Computed values

baddeleyite-type HfO₂, silicon at the hafnium position paired with nitrogen at the oxygen position, C1-symmetric defect at the 3-fold O site, q = +3 / RPBE at r2SCAN's lattice / mean N–O distance (defect N to 2 O neighbours): 1.444 Å / mean Si–O distance (defect Si to 3 O neighbours): 1.752 Å